Calculated properties

With WC, we obtain for Zr₂TiSn intermetallic (P4/mmm, #123) (remark: doubtful: it includes the strain energy of another functional's geometry) a ΔH_mix relative to Ti₃Sn (Pm-3m) and Zr₃Sn (Pm-3m) of 16.51 meV per atom.